At the LAK + Landauer transport level, the Ru(0001)/C/Ru(0001) sandwich (hcp Ru, 12.3 C atoms per nm²) (listed from the bottom up, close-packed rows parallel) (remark: the same calculation in r2SCAN missed its lab check on sharp joins of pure metals; an idealized interface) shows an areal resistance of 0.577 fΩ m², an average electron reflection coefficient of 49.6 % and an area-normalized Landauer conductance of 0.8602 ×10¹⁵ S/m².
At the r2SCAN + Landauer transport level, substitutional Co on Si sites at the (011) twin boundary in C54 TiSi2 (3.53 solute atoms per nm², with a the shortest axis and c the longest) (remark: this method missed its lab check on pure metals' clean boundaries; what a magnetic solute adds depends strongly on the functional; the functionals differ on the solute's moment; may not be converged) shows an additional specific resistance due to the solute of 0.917 fΩ m², an areal resistance of 1.74 fΩ m², an average electron reflection coefficient of 51.6 % and an area-normalized Landauer conductance of 0.2960 ×10¹⁵ S/m².
According to r2SCAN ΔSCF on r2SCAN+rVV10 geometries, a Cr atom (in C5CrO5; bonded to 5 C, and to 2 Cu of the surface) of reacted Cr(CO)6 (split into C5CrO5 (on Cu) and CO (on Cu)) on pristine Cu(111) (coverage 1.14 per nm²) (remark: not checked against measurements; other products may be lower; less sure for a transition metal in a compound) has a Cr 2p3/2 binding energy shift relative to Cr bonded to 6 C in gas-phase Cr(CO)6, with the work function of the adsorbate-free surface added of -2.48 eV, an initial-state Cr 2p3/2 CLS vs Cr bonded to 6 C in Cr(CO)6(g), after adding Φ of the adsorbate-free surface of -0.01 eV and a core-hole screening part of ΔEB(Cr 2p3/2) relative to Cr coordinated by 6 C in Cr(CO)6(g), with the adsorbate-free work function Φ added of -2.47 eV.
At the r2SCAN+rVV10 level, P42/nmc tetragonal Hf0.5Zr0.5O2, Sc on 6.25% of cation sites, compensating O vacancies on 1.56% of O sites (clamped to the polar phase's (001) plane at -2% biaxial strain, in its own lowest orientation, one quasi-random Hf15Zr15Sc2O63 cell) shows a V/N_cation of 32.34 Å^3 and a mean in-plane stress (tensile positive) of -7.7 GPa.
According to r2SCAN, an O atom (bonded to 2 In and 1 Ga at 1.82 to 2.15 Å) in In-Ga-Zn oxide (amorphous, 3:1:2 metal atomic ratio) (defect-free, quenched sample 3) (remark: such values missed their lab check; a learned potential made the glass) has a nuclear quadrupole coupling constant C_Q of ¹⁷O of 4.42 MHz and an EFG asymmetry parameter η of 0.23.
At the detailed balance with unit sticking on rev-vdW-DF2 level, cyclo[CH(SiCl3)CHCHCHCH] adsorbed on Ni/Si-terminated NiSi(111) (remark: this method missed its lab check on binding energies) shows a log10 of the desorption rate constant in s⁻¹ at 200 °C of -0.5, a log10 of the desorption rate constant in s⁻¹ at 300 °C of 3.0 and a log10 of the desorption rate constant in s⁻¹ at 400 °C of 5.4.
At the rev-vdW-DF2//r2SCAN+rVV10 level, hydroxylated anatase TiO2(001) (4.7 terminal OH per nm²) with adsorbed AsH3 (coverage 0.78 per nm², intact) (remark: not checked against measurements; the real surface's reconstruction is left out) shows an energy of adsorption, negative when adsorption is favorable of -0.30 eV.
At the HSE06 ΔSCF on r2SCAN+rVV10 geometries level, a surface Si atom (bonded to 5 N; 3.0 Å below the adsorbate-free surface's top heavy atom) beside reacted benzaldehyde (inserted into a surface Si-N bond) on amorphous Si3N4 with 4.3 NH2 and 4.3 NH per nm² (coverage 0.86 per nm²) (remark: its lab check passed, but had no case like this; one small patch, and a learned potential made the glass; the surface is metastable, as it has a lower form; other products may be lower) shows a binding energy Eb of the silicon 2p3/2 level with respect to the vacuum level of the surface without adsorbates (calibrated to one measured line) of 105.69 eV and a silicon 2p3/2 core-electron binding energy shift (ΔCEBE) from the same level in the substrate of 0.42 eV.